First-principles data

The recoil ejection of Mo from the surface of surface obtained by adding 1.3 S atoms per nm² to bare Mo(100) (outward kick perpendicular to the surface on the Mo atom (9 Mo-Mo plus 1 Mo-S surface bonds, 1.42 Å below the top atom), 0.79 nm² supercell at 0 K, one trajectory after 7.485 eV recoil) was studied in r2SCAN molecular dynamics, where its pull-back force on Mo at 14.84 fs equals 3.73 eV/Å, its pull-back force on Mo at 28.18 fs equals 2.93 eV/Å, its pull-back force on Mo at 46.5 fs equals 2.18 eV/Å, its pull-back force on Mo at 67.99 fs equals 1.79 eV/Å, its pull-back force on Mo at 93.04 fs equals 1.42 eV/Å and its pull-back force on Mo at 122.77 fs equals 1.00 eV/Å.